DFT-r2SCAN predicts that tetragonal LiPt$_{2}$Ge in I4/mcm, no. 140 has an E$_{f}$ of -0.46 eV per atom. DFT-r2SCAN gives CaLaGe3 in Cmcm an E$_{f}$ of -0.72 eV per atom.